Simulation summary

Sc$_2$BiFeO$_6$ [R3, No. 146] was studied in LDA, where its net magnetic moment equals 0.50 μB per atom.

PbVNSb [P3m1, No. 156] was studied in LAK, where its net magnetic moment equals 0.35 μB per atom.